DFT results

When antimony incorporated on the zinc sublattice (Sb_Zn) (site 1 of 3) in ordered Cd0.25Zn0.75Se0.75Te0.25 [Cm] (8.33% Sb-doped) is calculated with GGA-PBEsol, the lattice constant a is 15.75 Å, the lattice constant b is 4.116 Å, the lattice constant c is 7.168 Å, the mean distance from the doped site to its 4 nearest neighbours is 2.831 Å and the change in volume per atom is 1.414 %.